Calculated properties

Calculations on a surface Zr atom (bonded to 6 O, and to C of the adsorbate; 1.6 Å below the adsorbate-free surface's top heavy atom) beside intact adsorbed Ru(EtCp)2 on hydroxylated monoclinic ZrO2(-111), with 4.5 bridging OH per nm² (coverage 0.75 per nm²) with HSE06 ΔSCF on r2SCAN+rVV10 geometries (remark: its lab check passed, but had no case like this; its calibration, in a metal, may not carry over; less sure for a transition metal in a compound) yield a Zr 3d5/2 binding energy (referenced to the vacuum level of the adsorbate-free surface, calibrated to one measured line) of 185.91 eV.